Simulation summary

Calculations on AlIr2YZr (No. 119) with MACE-MPA-0 (machine-learned potential) yield a bulk elastic modulus of 131 GPa. Calculations on ZrV4W (F-43m) with DFT-PBEsol yield an isotropic Poisson ratio (VRH) of 0.429, a vL (polycrystal) of 5.155 km/s, an isotropic aggregate VS of 1.815 km/s and a θD from elastic constants of 250.1 K. Calculations on zinc-blende CdSe (No. 216) (+3% strain applied along the [110] axis) with optB86b-vdW yield a theoretical minimum direct energy gap of 0.349 eV. In experiments on unstrained CdSe (sphalerite, F-43m), the band gap is 1.7 eV (300 K, direct). Calculations on BeCdMg2S4 (No. 160) with AM05 yield a theoretical band-gap energy of 2.23 eV. With GFN1-xTB (tight binding), we obtain for As4Ga3In2Sb (No. 8) an atomic volume of 25.5 Å^3/atom. Calculations on Pt5W (No. 189) (+2% strain applied along the [1-100] axis) with SevenNet-0 (machine-learned potential) yield an atomic volume of 15.8 Å^3/atom. Calculations on In2Te5 (No. 12) (+2.25% [010] uniaxial strain, lateral dimensions fixed) with HSE06+D3(BJ) yield a theoretical band-gap energy of 0.94 eV. With DFT-PBEsol, we obtain for Li3Te4V (No. 215) (remark: without LO-TO splitting) a highest-frequency Γ mode without LO–TO splitting of 382 1/cm. Calculations on MgScTa (No. 107) with DFT-r2SCAN yield an atomic volume of 20.9 Å^3/atom. Calculations on HfIn4O8 (No. 12) with DD-RSH-CAM yield a theoretical minimum direct energy gap of 4.585 eV. With GLLB-SC, we obtain for O5Ta2 (No. 65) a theoretical band-gap energy of 4.51 eV. Measurements on O5Ta2 (phase not stated) find a band gap of 3.9 eV. With optB88-vdW, we obtain for Cu2S4V (No. 111) a single-crystal elastic constant C33 of 28.69 GPa, a single-crystal elastic constant C44 of 4.28 GPa and an isotropic Poisson ratio (VRH) of 0.314. With DFT-HSE06, we obtain for C15 Cr2Nb (No. 227) (-1.2% strain applied along the [110] axis) an electronic DOS in a window of about ±0.2 eV centered on the Fermi energy of 0.574 states/eV per atom, an elastic strain energy of 1.076 meV/atom and a uniaxial stress (+ tensile, − compressive) of -2.019 GPa. Calculations on Si (Ia-3) (-2.4% biaxial strain in the (001) plane) with PET-MAD-S 1.6 (machine-learned potential) yield an elastic strain energy of 12.93 meV/atom and a mean biaxial stress (tension positive) of -4.843 GPa. With DFT-HSE06, we obtain for AlAsIn2P2 (No. 119) (at 3 gigapascals) a theoretical band-gap energy of 1.98 eV. With r²SCAN+D3(BJ), we obtain for F4Si (No. 217) (at 2 gigapascals) (remark: without LO-TO splitting) a highest-frequency Γ mode without LO–TO splitting of 981 1/cm. Calculations on BaZn (Pm-3m) with AM05 yield an atomic volume of 32.2 Å^3/atom. Calculations on C2NbZr (No. 160) with DFT-r2SCAN (remark: without LO-TO splitting) yield a highest-frequency Γ mode without LO–TO splitting of 668 1/cm. With HSE03+SOC, we obtain for ScPdAgZn (F-43m) an atomic volume of 16.9 Å^3/atom. Calculations on C2CuGaHf4 (No. 187) with DFT-HSE06 yield a theoretical band-gap energy of 0.00 eV. With PET-MAD-S 1.6 (machine-learned potential), we obtain for PSnSr4 (No. 123) (remark: without LO-TO splitting) a highest-frequency Γ mode without LO–TO splitting of 166 1/cm. Calculations on Ag2HgS4Sn (No. 121) with r²SCAN+D3(BJ) yield a theoretical band-gap energy of 0.32 eV. When Ag2HgS4Sn (wurtzite-stannite, Pmn21) is measured, the band gap is 1.32 eV. Calculations on Hg2SSe (R3m) with optPBE-vdW yield an atomic volume of 29.3 Å^3/atom. With DFT-r2SCAN, we obtain for In2P4SnZn (No. 121) an atomic volume of 24.2 Å^3/atom.